diffusion of Pt along the coincidence interface between Cu(111) and Ti-terminated TiN(111), matched at 4:3 surface cells, rotated by 30°, TiN strained by -2.4% and -2.4% by RPBE (remark: the same calculation in r2SCAN missed its lab check; an idealized interface) → activation energy for migration of the Pt–vacancy pair on Cu sites along [-101] 0.63 eV, activation energy for migration of the Pt–vacancy pair on Cu sites along [1-21] 0.63 eV